Simulation summary

Calculations on an O atom (bonded to 2 Ga and 1 Zn; 2.90 Å from the defect) at an O vacancy holding two H (charge 0; as two H on metals; the missing O was bonded to 1 Ga and 3 Zn; nearest metals Zn at 1.7 Å, Zn at 1.9 Å, Zn at 2.5 Å, Ga at 3.1 Å and In at 3.4 Å) in non-crystalline InGaZnO$_4$ with r²SCAN (remark: such values missed their lab check; a learned potential made the glass; the sign means little, as η is near 1) yield a quadrupole coupling C_Q of ¹⁷O of 4.77 MHz and a field-gradient asymmetry η of 0.91.